DFT results

InPdRhZn (space group No. 216) was studied in SCAN+rVV10, where its formation energy equals -0.49 eV/atom.

ScZn2Ga (space group P4/mmm) was studied in r2SCAN meta-GGA, where its lattice parameter along the a axis equals 4.002 Å, its unit cell dimension c equals 4.104 Å, its mass per unit volume equals 6.201 g cm⁻³ and its mean nearest-neighbour (NN) spacing equals 2.830 Å.

Within r2SCAN meta-GGA, shcherbinaite (O5V2) (+3% uniaxial strain along [010]) is found to have an elastic strain energy of 4.068 meV per atom and a σ_uniaxial (tensile > 0) of 3.485 GPa.

Within r2SCAN meta-GGA, Cu2S2Se2SiZn (space group No. 5) is found to have a computed VBM–CBM gap of 1.24 eV.

HfS2Se2Zr (space group No. 8) (+3% uniaxial strain along [010]) was studied in rVV10, where its elastic strain energy equals 7.298 meV per atom and its σ_uniaxial (tensile > 0) equals 3.135 GPa.

CCaCuN (space group No. 129) was studied in SCAN, where its DOS within ~0.2 eV of E_F equals 0.347 states/eV per atom.

Within DFT (PBEsol), Hg2STe (space group P-4m2) (+1% biaxial strain in the (001) plane) (remark: without LO-TO splitting) is found to have a maximum zone-center phonon frequency (no LO-TO splitting) of 209 1/cm.

Within DFT (PBEsol), I2SeSn3Te (space group No. 8) is found to have a conduction-band effective mass of 0.49 mₑ.

Ra4AsP3H4 (space group R3m) was studied in PET-MAD-S 1.6 (machine-learned potential), where its G_H equals 10.43 GPa, its E_Hill equals 28.14 GPa, its c11 equals 44.84 GPa, its c12 equals 29.73 GPa, its c13 equals 25.40 GPa and its c33 equals 34.92 GPa.

AlC2Mo2Ti (space group No. 194) was studied in WC, where its DOS within ~0.4 eV of E_F equals 0.447 states/eV per atom.

Within DFT (PBEsol), BaB2ZrS3O3 (space group P1) is found to have a low-frequency dielectric constant of 12.2.

AlCo2Si (space group No. 225) (-0.8% biaxial strain in the (110) plane) was studied in TPSS, where its magnetization M equals 0.29 Bohr magnetons per atom.